DFT results

MoB on AlAs(001) by r2SCAN meta-GGA => interface energy 2.07 J/m²
Y5Sn3 on ZnO(000-1) by r2SCAN meta-GGA => interface energy -4.52 J/m²
Au deposited on ZnTe(110) by r2SCAN meta-GGA => interface energy 0.69 J/m²
Cr3Si on ZnO(000-1) by r2SCAN meta-GGA => interface energy 0.87 J/m²
C$_{49}$-TiSi$_2$ deposited on Si(110), with interfacial Pd by r2SCAN meta-GGA => interface energy 0.89 J/m²
Lu on Si(111) by r2SCAN meta-GGA => interface energy -1.78 J/m²
NbRh deposited on β-Ga$_2$O$_3$(010) by r2SCAN meta-GGA => interface energy -0.66 J/m²
MgEr deposited on Cd$_2$SeTe(001) by r2SCAN meta-GGA => interface energy -1.39 J/m²
Al on β-Ga2O3(010) by r2SCAN meta-GGA => interface energy -2.82 J/m²
Pt$_2$Si deposited on Cd$_2$SeTe(001) by r2SCAN meta-GGA => interface energy 1.03 J/m²
ErSi deposited on Si(110), with interfacial Cl by r2SCAN meta-GGA => interface energy 0.60 J/m²
YSi deposited on InGaAs$_2$(110) by r2SCAN meta-GGA => interface energy -0.58 J/m²
Ag deposited on β-Ga$_2$O$_3$(001) by r2SCAN meta-GGA => interface energy 1.73 J/m²
NiB deposited on β-Ga$_2$O$_3$(100) by r2SCAN meta-GGA => interface energy 1.83 J/m²
Pd2Si on 3C-SiC(001) by r2SCAN meta-GGA => interface energy 1.59 J/m²
Zr$_3$Au deposited on GaN(0001) by r2SCAN meta-GGA => interface energy -0.26 J/m²
Nb2Se3 on 4H-SiC(000-1) by r2SCAN meta-GGA => interface energy 2.05 J/m²
Ni2In on β-Ga2O3(-201) by r2SCAN meta-GGA => interface energy 0.85 J/m²
Zn deposited on AlN(000$\bar{1}$) by r2SCAN meta-GGA => interface energy 1.67 J/m²
Zr3Si2 on Si(001), with segregated N by r2SCAN meta-GGA => interface energy 0.24 J/m²
PtGe on GaP(110) by r2SCAN meta-GGA => interface energy 0.67 J/m²
MgGa$_2$ deposited on 4H-SiC(000$\bar{1}$) by r2SCAN meta-GGA => interface energy 1.32 J/m²
Nb deposited on GaSb(110) by r2SCAN meta-GGA => interface energy 0.57 J/m²
MoSi$_2$ deposited on CdSe(0001) by r2SCAN meta-GGA => interface energy 1.66 J/m²
TiB$_2$ deposited on AlN(0001) by r2SCAN meta-GGA => interface energy 2.50 J/m²
RuO$_2$ deposited on β-Ga$_2$O$_3$(001) by r2SCAN meta-GGA => interface energy 1.87 J/m²
YC2 on AlN(10-10) by r2SCAN meta-GGA => interface energy 1.45 J/m²
Mo$_3$Si deposited on Ga$_2$AsP(110) by r2SCAN meta-GGA => interface energy 1.44 J/m²
Ti$_3$Pd$_5$ deposited on AlGaN$_2$(10$\bar{1}$0) by r2SCAN meta-GGA => interface energy 0.42 J/m²
V$_3$Si deposited on 6H-SiC(000$\bar{1}$) by r2SCAN meta-GGA => interface energy 1.96 J/m²
HfGe2 on GaSb(001) by r2SCAN meta-GGA => interface energy 0.68 J/m²
HfMo$_2$ deposited on H-terminated diamond(100) by r2SCAN meta-GGA => interface energy 2.81 J/m²